- orthorhombic Ag3In5 [Pmmm, No. 47]: optB88-vdW density of states N(E) averaged over approximately E_F ± 0.2 eV 0.358 states/eV per atom
- MnGaB [Cmmm]: PBEsol density of states N(E) averaged over approximately E_F ± 0.2 eV 0.491 states/eV per atom, Hill shear modulus 113.6 GPa, E_VRH 282.2 GPa, Poisson's ratio (Voigt–Reuss–Hill average) 0.242, speed of sound (longitudinal, polycrystalline) 6.901 km/s, transverse wave speed c_T in a polycrystalline solid 4.023 km/s
- hexagonal CdN2Si [P-6m2, No. 187], in the ZnSiN2 lattice: rev-vdW-DF2 density of states N(E) averaged over approximately E_F ± 0.2 eV 0.344 states/eV per atom, average electron speed at the Fermi level 5.505 10⁵ m/s
- monoclinic Cu2FrHgS2 [C2/m, No. 12]: BEEF-vdW density of states N(E) averaged over approximately E_F ± 0.2 eV 0.681 states/eV per atom
- body-centered cubic W: HSE06 density of states N(E) averaged over approximately E_F ± 0.2 eV 0.301 states/eV per atom, average electron speed at the Fermi level 9.945 10⁵ m/s
- Ta5Cr4 [I4/mmm], on the lattice of Ta5W4: OFR2 density of states N(E) averaged over approximately E_F ± 0.2 eV 1.052 states/eV per atom
- cubic Pt [Fm-3m, No. 225]: HSE06 (remark: doubtful: the run may have ended in a false, metastable or unconverged electronic or spin state) density of states N(E) averaged over approximately E_F ± 0.2 eV 1.393 states/eV per atom, average electron speed at the Fermi level 6.622 10⁵ m/s
- monoclinic Cd4Cu2La3 [C2/m, No. 12], in the La3Cu2Zn4 lattice: HSE06 density of states N(E) averaged over approximately E_F ± 0.2 eV 0.669 states/eV per atom
- tetragonal MoNb5Sn2 [P-4m2, No. 115], -3% (001) biaxial strain: SOGGA11 density of states N(E) averaged over approximately E_F ± 0.2 eV 0.835 states/eV per atom, E(ε) − E(0) 34.45 meV per atom, half-trace of the in-plane stress tensor (compression negative) -10.32 GPa
- monoclinic Fe4Ni2Pt3 [C2/m, No. 12], in the Fe4Pt3Pd2 lattice: r²SCAN density of states N(E) averaged over approximately E_F ± 0.2 eV 0.679 states/eV per atom, spin polarisation of the electronic states near the Fermi level -56.80 %, max. atomic spin moment m_s 3.250 Bohr magnetons
- monoclinic Ge4Pd3Ru [Pm, No. 6], +2% (001) biaxial strain: PBEsol density of states N(E) averaged over approximately E_F ± 0.2 eV 0.390 states/eV per atom, E(ε) − E(0) 7.922 meV per atom, half-trace of the in-plane stress tensor (compression negative) 4.046 GPa
- orthorhombic CGePb6 [Cmm2, No. 35]: v2-sregTM (remark: doubtful) density of states N(E) averaged over approximately E_F ± 0.2 eV 0.335 states/eV per atom
- tetragonal GaPd5Zr [P4/mmm, No. 123]: HSE06 density of states N(E) averaged over approximately E_F ± 0.2 eV 0.144 states/eV per atom, Hill shear modulus 64.54 GPa, E_VRH 171.0 GPa, elastic modulus C11 226.5 GPa, elastic modulus C12 126.3 GPa, elastic modulus C13 136.0 GPa
- orthorhombic CHf2N3V2 [Cmmm, No. 65]: PBEsol density of states N(E) averaged over approximately E_F ± 0.2 eV 0.525 states/eV per atom
- orthorhombic B4Mo3Pt [Pmmm, No. 47], +1.5% [100] uniaxial strain: HSE06 density of states N(E) averaged over approximately E_F ± 0.2 eV 0.322 states/eV per atom
- monoclinic Se4SnTa [C2/m, No. 12]: r2SCAN+rVV10 density of states N(E) averaged over approximately E_F ± 0.2 eV 0.386 states/eV per atom